First-principles data

When Zr3Ti3N (space group Fd-3m) is calculated with DFT-r2SCAN, the average QTAIM atomic volume of Zr is 18.1 Å3, the average QTAIM atomic volume of Ti is 18.5 Å3 and the average QTAIM atomic volume of N is 13.0 Å3.

We ran r2SCAN+rVV10 on In3Te3I (space group Pnma) and found that its average QTAIM atomic volume of In is 25.1 Å3, its average QTAIM atomic volume of Te is 43.5 Å3 and its average QTAIM atomic volume of I is 49.1 Å3.